{"formula": "CaWO4", "sg": "I41/a", "case": "(001) surface", "xc": "r²SCAN+rVV10", "electron affinity (semilocal DFT) [eV]": 3.34, "ionization potential (semilocal DFT) [eV]": 7.91}
{"formula": "Mg2Si2AsP3", "sg": "C2", "case": "(11-1) face", "xc": "r²SCAN+rVV10", "electron affinity (semilocal DFT) [eV]": 4.07, "ionization potential (semilocal DFT) [eV]": 5.57}
{"formula": "SnB2O3F2", "sg": "P31m", "case": "(10-10) face", "xc": "r²SCAN+rVV10", "electron affinity (semilocal DFT) [eV]": 1.65, "ionization potential (semilocal DFT) [eV]": 6.65}
{"formula": "ZnInAsSe", "sg": "R3m", "case": "(11-20) face", "xc": "r²SCAN+rVV10", "electron affinity (semilocal DFT) [eV]": 4.55, "ionization potential (semilocal DFT) [eV]": 5.17}
{"formula": "GeS3", "sg": "P21/m", "case": "(001) surface", "xc": "r²SCAN+rVV10", "electron affinity (semilocal DFT) [eV]": 4.26, "ionization potential (semilocal DFT) [eV]": 5.11}
{"formula": "BaLa2O4", "sg": "Fd-3m", "case": "(100) face", "xc": "r²SCAN+rVV10", "remark": "from the mean of two faces 0.5 eV apart", "electron affinity (semilocal DFT) [eV]": 0.26, "ionization potential (semilocal DFT) [eV]": 4.13}
{"formula": "Li3SbS4", "sg": "Pmn21", "case": "(010) face", "xc": "r²SCAN+rVV10", "electron affinity (semilocal DFT) [eV]": 3.89, "ionization potential (semilocal DFT) [eV]": 6.51}
{"formula": "KBaNbS4", "sg": "Pnma", "case": "(001) face", "xc": "r²SCAN+rVV10", "remark": "about 0.5 eV more on a face of like energy", "electron affinity (semilocal DFT) [eV]": 2.60, "ionization potential (semilocal DFT) [eV]": 4.98}
{"formula": "CdS", "sg": "P63mc", "case": "(11-20) face", "xc": "r²SCAN+rVV10", "electron affinity (semilocal DFT) [eV]": 4.80, "ionization potential (semilocal DFT) [eV]": 6.33, "expt.": "CdS (phase not stated): ionisation energy = 7.26 eV (photothreshold); CdS (wurtzite, P63mc): electron affinity = 4.73 eV"}
{"formula": "Sc4C3", "sg": "I-43d", "case": "(100) face", "xc": "r²SCAN+rVV10", "electron affinity (semilocal DFT) [eV]": 2.53, "ionization potential (semilocal DFT) [eV]": 3.07}
{"formula": "Tl2Te3", "sg": "Cc", "case": "(010) face", "xc": "r²SCAN+rVV10", "remark": "a learned potential puts a cut that couldn't be used 0.07 J/m² lower", "electron affinity (semilocal DFT) [eV]": 4.05, "ionization potential (semilocal DFT) [eV]": 4.56}
{"formula": "Mg2GeSiN4", "sg": "Pmn21", "case": "(010) face", "xc": "r²SCAN+rVV10", "electron affinity (semilocal DFT) [eV]": 1.56, "ionization potential (semilocal DFT) [eV]": 4.62}
{"formula": "MgBe2Se3", "sg": "Cmc21", "case": "(100) face", "xc": "r²SCAN+rVV10", "electron affinity (semilocal DFT) [eV]": 2.53, "ionization potential (semilocal DFT) [eV]": 6.49}
{"formula": "cubic ZrO2", "case": "(111) face", "xc": "r²SCAN+rVV10", "electron affinity (semilocal DFT) [eV]": 3.29, "ionization potential (semilocal DFT) [eV]": 7.18, "expt.": "ZrO2 (phase not stated): electron affinity = 2.07 eV"}
{"formula": "HfW2O8", "sg": "P213", "case": "(210) surface", "xc": "r²SCAN+rVV10", "remark": "a learned potential puts a cut that couldn't be used 0.23 J/m² lower", "electron affinity (semilocal DFT) [eV]": 4.34, "ionization potential (semilocal DFT) [eV]": 8.74}
{"formula": "NdCrO3", "sg": "Pnma", "case": "(121) face", "xc": "DFT (r2SCAN)", "remark": "4f levels left out", "electron affinity (semilocal DFT) [eV]": 2.81, "ionization potential (semilocal DFT) [eV]": 5.29}